Calculated properties

atomic O adsorbed on amorphous SiO2 with 2.1 OSiMe3 and 2.1 OH per nm², coverage 0.69 per nm² / ωB97M-V//r2SCAN+rVV10 (remark: not checked against measurements; distant slab atoms move, so it may depend on the cell's size; one small patch, and a learned potential made the glass; the surface is metastable, as it has a lower form; at best metastable, as a reacted form is lower in r2SCAN+rVV10; a bond of the surface opens) / energy of adsorption, negative when adsorption is favorable: -1.75 eV / adsorption energy referenced to half a gas-phase O2 molecule: 0.92 eV
interstitial H in a-InGaZnO4 at a reduced density of 5.53 g/cm³, N = 168 atoms, sample 5 / r2SCAN (remark: a learned potential made the glass; not checked against measurements) / mean energy over all O sites relative to the most stable form found, charge +1: 1.07 eV / std. dev. of E over all O sites, charge state +1: 0.41 eV